Simulation summary

Within SevenNet-0 (machine-learned potential), CoPtAl (F-43m) (remark: without LO-TO splitting) is found to have a highest Γ-point phonon frequency of 250 1/cm.